Calculated properties

amorphous HfO2/amorphous In2O3 heterostructure, O atom (bonded to 3 In at 2.08 to 2.17 Å; 6.4 Å into the amorphous In2O3 from the interface) in a stack | HSE06 ΔSCF (remark: atoms' shifts narrowly missed their lab check; one small model of the interface) | ΔEB(O 1s) referenced to the average line position inside the a-In2O3 layer: 0.00 eV
EtCpH on Ru(0001), EtCpH: 1-ethylcyclopentadiene | optB88-vdW//rev-vdW-DF2 (remark: the same calculation in rev-vdW-DF2 missed its lab check on binding energies) | harmonic Gibbs free energy of adsorption at 10 Pa and 200 °C: -0.93 eV | harmonic Gibbs free energy of adsorption at 10 Pa and 300 °C: -0.64 eV | harmonic Gibbs free energy of adsorption at 10 Pa and 400 °C: -0.34 eV
the gas-phase dissociative electron attachment e⁻ + Co(MeCp)(CO) → Co(MeCp)⁻ + CO | B2GP-PLYP-D3(BJ)//ωB97X-D3(BJ) (remark: not checked against measurements; spin-contaminated) | thermochemical threshold Eth(0 K): 1.38 eV
the gas-phase dissociation BCl3(SMe2)⁻ (in loosely held pieces) → BCl2(SMe2) + Cl⁻ | ωB97M-V//ωB97X-D3(BJ) (remark: not checked against measurements) | fragmentation energy at 0 K: 2.04 eV